When Ga$_{3}$BAs$_{4}$ [P$\bar{4}$3m] is calculated with r2SCAN, the hole effective mass m$_{h}$* harmonically averaged over directions is 0.172 mₑ and the ΔH$_{mix}$ relative to BAs (F$\bar{4}$3m) and GaAs (F$\bar{4}$3m) is 119.4 meV per atom.

When In5GaAl4P10 [Pm] is calculated with PBEsol, the hole effective mass m$_{h}$* harmonically averaged over directions is 0.242 mₑ and the ΔH$_{mix}$ relative to Ga$_{3}$Al$_{2}$P$_{5}$ (Cm) and In$_{3}$Al$_{2}$P$_{5}$ (Cm) is 3.886 meV per atom.

We ran PBE on LaY$_{2}$ScO$_{6}$ [R3] and found that its hole effective mass m$_{h}$* harmonically averaged over directions is 2.015 mₑ and its ΔH$_{mix}$ relative to Y$_{3}$ScO$_{6}$ (R3) and La$_{3}$ScO$_{6}$ (R3) is -7.181 meV per atom.

We ran mBJ on InScAl$_{2}$O$_{6}$ [Cm] and found that its hole effective mass m$_{h}$* harmonically averaged over directions is 2.634 mₑ.

When Mg$_{4}$Si$_{3}$GeN$_{8}$ [P1] is calculated with LDA, the hole effective mass m$_{h}$* harmonically averaged over directions is 1.536 mₑ and the ΔH$_{mix}$ relative to MgGeN$_{2}$ (Pna21) and MgSiN$_{2}$ (Pna21) is 3.250 meV per atom.

We ran LDA on a free-standing 2D crystal of hexagonal CdH$_{2}$O$_{2}$ (2L) (remark: doubtful) and found that its hole effective mass m$_{h}$* harmonically averaged over directions is 1.090 mₑ.

We ran PBE+D3(BJ) on Be$_{2}$ZnF$_{6}$ [C222] and found that its hole effective mass m$_{h}$* harmonically averaged over directions is 3.724 mₑ.

We ran PBEsol on Sc3AlInN5 [Cm] and found that its hole effective mass m$_{h}$* harmonically averaged over directions is 0.587 mₑ, its VRH shear modulus G is 136.0 GPa, its Young's modulus (Voigt–Reuss–Hill average) is 334.8 GPa, its highest Γ-point phonon frequency of the simulation cell is 648.3 cm⁻¹ and its ΔH$_{mix}$ relative to Sc$_{3}$In$_{2}$N$_{5}$ (C2/m) and Sc$_{3}$Al$_{2}$N$_{5}$ (C2/m) is 24.36 meV per atom.

We ran RPBE on InAlO$_{3}$ [R3c] and found that its hole effective mass m$_{h}$* harmonically averaged over directions is 2.687 mₑ.

When a free-standing 2D crystal of 2H beta-GaSe (3L) is calculated with r2SCAN+D4, the hole effective mass m$_{h}$* harmonically averaged over directions is 1.798 mₑ.

When Sc$_{2}$AlInN$_{4}$ [P2/m] is calculated with PBEsol, the hole effective mass m$_{h}$* harmonically averaged over directions is 0.416 mₑ and the ΔH$_{mix}$ relative to Sc$_{3}$InN$_{4}$ (R$\bar{3}$m) and Al$_{3}$InN$_{4}$ (R$\bar{3}$m) is 55.17 meV per atom.

When Si$_{3}$H [P$\bar{3}$m1] is calculated with rev-vdW-DF2, the hole effective mass m$_{h}$* harmonically averaged over directions is 0.307 mₑ.